Calculated properties

Compound & Space group & System & Theory & Remark & max. atomic spin moment ms [Bohr magnetons] \\
\hline
Ba3SrFe2O9 & P-3m1 & - & MS-B86bl & not the ground state & 2.335 \\
L12 MnPd3(111) slab & - & slab thickness = 6.7 Å & HISS & - & 4.579 \\
SrBi2S4 & #63 & As-for-S substitution (next to 4 Bi), 1 out of 16 & LDA & doubtful: differences from other cells or methods may come from unequal k-meshes, smearings or other settings & 0.297 \\
LaIrCoO6(11-20) slab & #149 & slab thickness = 5.0 Å & PBEsol & - & 2.551 \\
Hf2ZrVSe8 & P2/m & - & HSEsol & - & 1.786 \\
Co2Pt & - & film, in (001) orientation,, ~11 Å thick, outermost Co replaced by Rh & HSE06 & - & 2.304 \\
GdInO3 & Pnma & (001) surface, 8.3 Å film & PBEsol & - & 6.858 \\
Cs8In4SeCl19 & I4/mmm & - & AM05 & - & 0.472 \\